First-principles data

Crystal  Space group  Case  Method  Result
BaSr2Co3O6  C2  -  MACE-MPA-0 (machine-learned potential)  softest optical mode frequency at q = 0 (negative if unstable) 56.81 cm⁻¹
LaNiAl  P-6m2  -  optB88-vdW  softest optical mode frequency at q = 0 (negative if unstable) 102.0 cm⁻¹
SrCaIrPtSn4  Amm2  +0.5% isotropic strain within the (001) plane  HISS  calculated band gap Eg 0.00 eV
In2NSb  R3m  -  GGA-PBEsol  electronic density of states near the Fermi level (within about 0.2 eV) 0.380 states/eV per atom; ⟨vF⟩ 5.006 10⁵ m/s
Zr3Pd5  P4/mmm  in the unit cell of Ti3Pd5  GGA-PBEsol  K0 293 GPa
double perovskite NaLa2TaO6  -  +2.4% isotropic strain within the (100) plane  PET-OMat-S (machine-learned potential)  strain energy per atom 9.443 meV/atom; half-trace of the in-plane stress tensor (compression negative) 4.221 GPa
Pb2ScBiO6  Fm-3m  -  HSE  electron band mass 0.38 m_0
Co3Ga2Ge  Cmmm  AFM, alternating (001) planes  GGA-PBEsol  volume 11.6 Å³ per atom